With HSE06 hybrid DFT, we obtain for interstitial H near the interface of amorphous Al2O3 on bixbyite In2O3(001) (0.9 Å into the bixbyite In2O3 from interface 1, bonded to 1 O at charge +1, bonded to 1 Al + 1 In at charge -1) (remark: one site in one model; one charge is only metastable; includes a wider rearrangement of the stack; its depth differs with its charge; this method missed its lab check) a +1/0 transition level above the VBM of bixbyite In2O3 of 6.31 eV, a transition level below conduction band of bixbyite In2O3 (+1/0) of -3.70 eV, an E(+1/0) − E_V, with E_V of amorphous Al2O3 of 6.47 eV, an energy from the +1/0 transition level up to the amorphous Al2O3 CBM of -1.03 eV, a +1/-1 transition level above the VBM of bixbyite In2O3 of 4.09 eV and a transition level below conduction band of bixbyite In2O3 (+1/-1) of -1.48 eV.